Calculated properties

Ni₃KSi₆ in No. 164 by r2SCAN+rVV10 -> mean atomic volume 15.8 A^3/atom
Al₂Ga₄O₉ in No. 12 by hybrid DFT (HSE06) -> theoretical band-gap energy 4.79 eV